Simulation summary

amorphous Ga-Zn-O with Ga:Zn = 5:1, O atom (bonded to 2 Ga and 1 Zn at 1.84 to 2.06 Å), defect-free quenched configuration #3; r²SCAN (remark: such values missed their lab check; a learned potential made the glass); quadrupole coupling C_Q of ¹⁷O 5.09 MHz; field-gradient asymmetry η 0.83
amorphous indium gallium zinc oxide with an atomic ratio of In:Ga:Zn = 4:2:3, O atom (bonded to 3 In; 3.26 Å from the defect) at interstitial H (charge +1; as a hydroxyl; nearest metals In at 2.6 Å, In at 2.7 Å, In at 2.8 Å, In at 2.9 Å and Ga at 3.1 Å); r²SCAN (remark: such values missed their lab check; a learned potential made the glass); quadrupole coupling C_Q of ¹⁷O 5.67 MHz; field-gradient asymmetry η 0.07
amorphous indium gallium zinc oxide with an atomic ratio of In:Ga:Zn = 2:1:3, O atom (bonded to 1 In and 3 Zn; 2.62 Å from the defect) at an O vacancy holding two H (charge +2; as one H on metal and a hydroxyl; the missing O was bonded to 3 In and 1 Zn; nearest metals In at 2.1 Å, In at 2.1 Å, Zn at 2.5 Å, In at 2.6 Å and Zn at 3.2 Å); LAK on r²SCAN geometries (remark: such values missed their lab check; a learned potential made the glass); quadrupole coupling C_Q of ¹⁷O 2.51 MHz
amorphous Ga-Zn oxide (Ga:Zn = 1:2), O atom (of a hydroxyl; neighbours Zn at 1.99 Å (which has 4 O), Zn at 2.01 Å (4 O), Zn at 2.03 Å (5 O); H at 0.985 Å; 0.99 Å from the defect) at interstitial H (charge +1; as a hydroxyl; nearest metals Zn at 2.4 Å, Zn at 2.4 Å, Zn at 2.4 Å, Ga at 2.6 Å and Zn at 2.8 Å); LAK on r²SCAN geometries (remark: such values missed their lab check; a learned potential made the glass; includes a lasting rearrangement of the glass); quadrupole coupling C_Q of ¹⁷O -5.53 MHz; field-gradient asymmetry η 0.25
amorphous Ga-Zn-O with Ga:Zn = 1:1, O atom (bonded to 3 Ga at 1.83 to 2.08 Å), defect-free quenched configuration #8; r²SCAN (remark: such values missed their lab check; a learned potential made the glass); quadrupole coupling C_Q of ¹⁷O 4.47 MHz; field-gradient asymmetry η 0.42
amorphous In-Zn oxide (In:Zn = 1:1), O atom (bonded to 3 In; 2.94 Å from the defect) at an O vacancy holding one H (charge +1; as H on metal; the missing O was bonded to 2 In and 2 Zn; nearest metals Zn at 1.9 Å, In at 2.1 Å, In at 2.2 Å, Zn at 2.3 Å and Zn at 3.0 Å); LAK on r²SCAN geometries (remark: such values missed their lab check; a learned potential made the glass); quadrupole coupling C_Q of ¹⁷O 2.17 MHz
amorphous In-Zn oxide (In:Zn = 5:1), O atom (bonded to 3 In and 1 Zn at 2.04 to 2.31 Å), defect-free, quenched sample 3; HSE06 on r²SCAN geometries (remark: such values missed their lab check; a learned potential made the glass); quadrupole coupling C_Q of ¹⁷O -1.95 MHz
amorphous In-Ga-O with In:Ga = 1:2, O atom (bonded to 2 In and 1 Ga at 1.83 to 2.18 Å), defect-free quenched configuration #7; r²SCAN (remark: such values missed their lab check; a learned potential made the glass); quadrupole coupling C_Q of ¹⁷O 5.55 MHz; field-gradient asymmetry η 0.47
amorphous indium gallium zinc oxide with an atomic ratio of In:Ga:Zn = 3:2:1, O atom (bonded to 2 In and 1 Ga at 1.86 to 2.20 Å), defect-free quenched configuration #5; r²SCAN (remark: such values missed their lab check; a learned potential made the glass); quadrupole coupling C_Q of ¹⁷O 4.34 MHz; field-gradient asymmetry η 0.57
amorphous In-Zn-O with In:Zn = 2:1, O atom (bonded to 4 Zn; 3.45 Å from the defect) at an O vacancy with one H 3.7 Å away (charge -1; as H on metal; the missing O was bonded to 1 In and 2 Zn; the metals nearest to the vacant site are Zn at 1.7 Å, In at 1.8 Å, Zn at 1.8 Å, Zn at 3.0 Å and In at 3.4 Å); LAK on r²SCAN geometries (remark: such values missed their lab check; a learned potential made the glass; it may ionize in a larger cell; metals trap two of the electrons, and in HSE06 such forms are almost never as stable as charge +1); quadrupole coupling C_Q of ¹⁷O 2.93 MHz
amorphous indium gallium zinc oxide with an atomic ratio of In:Ga:Zn = 1:2:1, O atom (bonded to 2 In, 1 Ga and 1 Zn; to 2 In and 1 Ga without the defect; 3.29 Å from the defect) at interstitial H (charge -1; as a hydroxyl; nearest metals Ga at 2.3 Å, Ga at 2.4 Å, In at 2.5 Å, Ga at 2.6 Å and In at 2.9 Å); LAK on r²SCAN geometries (remark: such values missed their lab check; a learned potential made the glass; metals trap two of the electrons, and in HSE06 such forms are almost never as stable as charge +1; includes a lasting rearrangement of the glass); quadrupole coupling C_Q of ¹⁷O -3.23 MHz
amorphous In-Ga-O with In:Ga = 1:1, O atom (bonded to 1 In and 2 Ga; 2.89 Å from the defect) at an O vacancy with one H 2.5 Å away (charge -1; as H on metal; the missing O was bonded to 3 In; the metals nearest to the vacant site are In at 1.6 Å, In at 1.9 Å, In at 2.2 Å, Ga at 3.2 Å and In at 3.5 Å); LAK on r²SCAN geometries (remark: such values missed their lab check; a learned potential made the glass; metals trap two of the electrons, and in HSE06 such forms are almost never as stable as charge +1); quadrupole coupling C_Q of ¹⁷O 5.64 MHz